Calculated properties

SCAN+rVV10 gives Br5CdClKSb (space group P1) an electron effective mass of 1.02 m_0.